- TlCrS2 (space group R-3m): r²SCAN+rVV10 D_calc 6.53 g cm⁻³, energy relative to competing phases 9 meV per atom, cohesive energy 3.91 eV per atom
- NaReP2 (space group P63/mmc): r²SCAN+rVV10 D_calc 6.63 g cm⁻³, energy relative to competing phases 8 meV per atom, cohesive energy 4.51 eV per atom
- YNiSn (space group P-62m): r2SCAN D_calc 7.43 g cm⁻³, energy relative to competing phases 25 meV per atom, cohesive energy 4.69 eV per atom, Fermi-level density of states 0.36 per eV per atom
- YGa3 (space group Pm-3m): r²SCAN+rVV10 D_calc 6.55 g cm⁻³, energy relative to competing phases 48 meV per atom, cohesive energy 3.92 eV per atom, Fermi-level density of states 0.43 per eV per atom